First-principles data

A C-for-S substitution (C$_{S}$) in Zn$_4$SeS$_3$ [P$\bar{4}$3m] (alloy with an ordered atomic arrangement) was studied in DD-RSH-CAM, where its ZPL of the conduction-band-to-defect transition (initial charge state 0) equals 2.22 eV, its lattice relaxation energy for electron capture by the 0 charge state equals 0.68 eV, its average phonon energy for electron capture in charge state 0 equals 23 meV, its lower bound to the Huang-Rhys S factor for electron capture at a centre in charge state 0 equals 29.0, its classical barrier for nonradiative electron capture in the 0 charge state equals 0.88 eV and its vertical emission energy for radiative electron capture by the 0 state equals 1.54 eV.
A H interstitial (H$_{i}$) in zincblende zinc sulfide [F$\bar{4}$3m] was studied in r²SCAN with HSE06 band edges, where its ZPL (h⁺ capture at q = -1) equals 1.72 eV, its relaxation energy for hole capture in charge state -1 equals 0.73 eV, its average phonon energy for hole capture in charge state -1 equals 20 meV, its lower bound to the Huang-Rhys S factor for hole capture at a centre in charge state -1 equals 35.6, its classical hole capture barrier (q = -1) equals 0.34 eV and its photoluminescence linewidth at 300 K for recombination of a valence-band hole with the defect in charge state -1 equals 0.47 eV.
A Mn-for-Hf substitution (Mn$_{Hf}$) in HfZrO$_4$ (HZO) [P$\bar{1}$] (alloy with an ordered atomic arrangement) was studied in r²SCAN with HSE06 band edges (remark: this method missed its lab check on levels), where its ZPL (h⁺ capture at q = -2) equals 3.01 eV, its relaxation energy for hole capture in charge state -2 equals 1.18 eV, its average phonon energy for hole capture in charge state -2 equals 58 meV, its lower bound to the Huang-Rhys S factor for hole capture at a centre in charge state -2 equals 20.3, its classical hole capture barrier (q = -2) equals 0.72 eV and its photoluminescence linewidth at 300 K for recombination of a valence-band hole with the defect in charge state -2 equals 0.68 eV.
A Pt interstitial (Pt$_{i}$) in MgZn$_7$Se$_8$ (magnesium zinc selenide) [F$\bar{4}$3m] (alloy with an ordered atomic arrangement) was studied in DFT-HSE06 (remark: a lower state may be missing; this method missed its lab check on levels), where its ZPL of the conduction-band-to-defect transition (initial charge state +1) equals 1.84 eV, its lattice relaxation energy for electron capture by the +1 charge state equals 0.26 eV, its average phonon energy for electron capture in charge state +1 equals 26 meV, its lower bound to the Huang-Rhys S factor for electron capture at a centre in charge state +1 equals 9.8, its classical barrier for nonradiative electron capture in the +1 charge state equals 2.44 eV and its vertical emission energy for radiative electron capture by the +1 state equals 1.58 eV.
A Bi-for-C substitution (Bi$_{C}$) in B$_4$C (boron carbide) [Cm] (substitutional site 2a, coordination number 6 with B ligands, mean bond length at the site 1.74 Å) was studied in r²SCAN with HSE06 band edges (remark: this method missed its lab check on levels), where its ZPL (h⁺ capture at q = -1) equals 2.64 eV, its relaxation energy for hole capture in charge state -1 equals 0.42 eV, its average phonon energy for hole capture in charge state -1 equals 86 meV, its lower bound to the Huang-Rhys S factor for hole capture at a centre in charge state -1 equals 4.9, its classical hole capture barrier (q = -1) equals 2.96 eV and its photoluminescence linewidth at 300 K for recombination of a valence-band hole with the defect in charge state -1 equals 0.46 eV.
Interstitial Fe in Dy2O3 [Ia-3] was studied in r²SCAN with HSE06 band edges (remark: a lower state may be missing), where its ZPL (h⁺ capture at q = +1) equals 2.86 eV, its relaxation energy for hole capture in charge state +1 equals 0.93 eV, its average phonon energy for hole capture in charge state +1 equals 50 meV, its lower bound to the Huang-Rhys S factor for hole capture at a centre in charge state +1 equals 18.5, its classical hole capture barrier (q = +1) equals 1.00 eV and its photoluminescence linewidth at 300 K for recombination of a valence-band hole with the defect in charge state +1 equals 0.59 eV.
Within DFT-HSE06, Ir on B's site in BN [F-43m] is found to have a ZPL of the conduction-band-to-defect transition (initial charge state +1) of 3.04 eV, a lattice relaxation energy for electron capture by the +1 charge state of 0.47 eV, an average phonon energy for electron capture in charge state +1 of 132 meV, a lower bound to the Huang-Rhys S factor for electron capture at a centre in charge state +1 of 3.5, a classical barrier for nonradiative electron capture in the +1 charge state of 3.53 eV and a vertical emission energy for radiative electron capture by the +1 state of 2.57 eV.
A Mg-for-La substitution (Mg$_{La}$) in cubic lanthanum oxide (substitutional site 8a, coordination number 6 with O ligands, mean bond length at the site 2.45 Å) was studied in r²SCAN with HSE06 band edges (remark: this method missed its lab check on levels), where its ZPL of the conduction-band-to-defect transition (initial charge state 0) equals 3.93 eV, its lattice relaxation energy for electron capture by the 0 charge state equals 1.37 eV, its average phonon energy for electron capture in charge state 0 equals 47 meV, its lower bound to the Huang-Rhys S factor for electron capture at a centre in charge state 0 equals 29.0, its classical barrier for nonradiative electron capture in the 0 charge state equals 1.20 eV and its PL band width W(300 K) for electron capture by the 0 state equals 0.70 eV.
Within DD-RSH-CAM, a Ru-for-Sn substitution (Ru$_{Sn}$) in ordered inverse spinel zinc orthostannate [P4$_1$22] is found to have a ZPL (h⁺ capture at q = 0) of 2.64 eV, a relaxation energy for hole capture in charge state 0 of 0.83 eV, an average phonon energy for hole capture in charge state 0 of 72 meV, a lower bound to the Huang-Rhys S factor for hole capture at a centre in charge state 0 of 11.5, a classical hole capture barrier (q = 0) of 0.99 eV and a photoluminescence peak energy for radiative recombination of a valence-band hole with the defect in charge state 0 of 1.81 eV.
An Au-for-In substitution (Au$_{In}$) in InAl$_3$P$_4$ (indium aluminum phosphide) [P$\bar{4}$3m] (alloy with an ordered atomic arrangement) was studied in DFT-HSE06, where its ZPL (h⁺ capture at q = -2) equals 1.35 eV, its relaxation energy for hole capture in charge state -2 equals 0.21 eV, its average phonon energy for hole capture in charge state -2 equals 37 meV, its lower bound to the Huang-Rhys S factor for hole capture at a centre in charge state -2 equals 5.7, its classical hole capture barrier (q = -2) equals 1.53 eV and its photoluminescence peak energy for radiative recombination of a valence-band hole with the defect in charge state -2 equals 1.14 eV.
Within DD-RSH-CAM, an Ag-for-B substitution (Ag$_{B}$) in cubic boron phosphide is found to have a ZPL (h⁺ capture at q = -1) of 1.12 eV, a relaxation energy for hole capture in charge state -1 of 0.10 eV, an average phonon energy for hole capture in charge state -1 of 86 meV, a lower bound to the Huang-Rhys S factor for hole capture at a centre in charge state -1 of 1.1, a classical hole capture barrier (q = -1) of 2.73 eV and a photoluminescence peak energy for radiative recombination of a valence-band hole with the defect in charge state -1 of 1.02 eV.
Within r²SCAN with HSE06 band edges, Pd on Nb's site in ferroelectric LiNbO3 [R3c] (remark: a charge may not be stable) is found to have a ZPL (h⁺ capture at q = -2) of 3.16 eV, a relaxation energy for hole capture in charge state -2 of 0.93 eV, an average phonon energy for hole capture in charge state -2 of 77 meV, a lower bound to the Huang-Rhys S factor for hole capture at a centre in charge state -2 of 12.0, a classical hole capture barrier (q = -2) of 1.34 eV and a photoluminescence linewidth at 300 K for recombination of a valence-band hole with the defect in charge state -2 of 0.66 eV.
A Cr-for-Ga substitution (Cr$_{Ga}$) in luzonite Ga$_3$AlAs$_4$ [P$\bar{4}$3m] (alloy with an ordered atomic arrangement) was studied in DFT-HSE06 (remark: this method missed its lab check on levels), where its ZPL of the conduction-band-to-defect transition (initial charge state 0) equals 0.99 eV, its lattice relaxation energy for electron capture by the 0 charge state equals 0.15 eV, its average phonon energy for electron capture in charge state 0 equals 26 meV, its lower bound to the Huang-Rhys S factor for electron capture at a centre in charge state 0 equals 5.9, its classical barrier for nonradiative electron capture in the 0 charge state equals 1.18 eV and its vertical emission energy for radiative electron capture by the 0 state equals 0.84 eV.
A Cr interstitial (Cr$_{i}$) in trigonal yttrium oxyfluoride was studied in r²SCAN with HSE06 band edges (remark: a lower state may be missing; an unsure finite-size correction), where its ZPL of the conduction-band-to-defect transition (initial charge state +3) equals 3.90 eV, its lattice relaxation energy for electron capture by the +3 charge state equals 2.24 eV and its PL band width W(300 K) for electron capture by the +3 state equals 0.90 eV.
A Br-for-O substitution (Br$_{O}$) in magnesium aluminate spinel was studied in r²SCAN with HSE06 band edges (remark: the carriers may be the host's own; a charge may not be stable; this method missed its lab check on levels), where its ZPL of the conduction-band-to-defect transition (initial charge state +2) equals 6.64 eV, its lattice relaxation energy for electron capture by the +2 charge state equals 0.67 eV, its average phonon energy for electron capture in charge state +2 equals 76 meV, its lower bound to the Huang-Rhys S factor for electron capture at a centre in charge state +2 equals 8.8, its classical barrier for nonradiative electron capture in the +2 charge state equals 13.26 eV and its PL band width W(300 K) for electron capture by the +2 state equals 0.56 eV.
Within DFT-HSE06, a Co interstitial (Co$_{i}$) in 1T-hafnium disulfide (remark: a lower state may be missing; this method missed its lab check on levels) is found to have a ZPL (h⁺ capture at q = +1) of 0.97 eV, a relaxation energy for hole capture in charge state +1 of 0.45 eV, an average phonon energy for hole capture in charge state +1 of 24 meV, a lower bound to the Huang-Rhys S factor for hole capture at a centre in charge state +1 of 19.0, a classical hole capture barrier (q = +1) of 0.15 eV and a photoluminescence peak energy for radiative recombination of a valence-band hole with the defect in charge state +1 of 0.52 eV.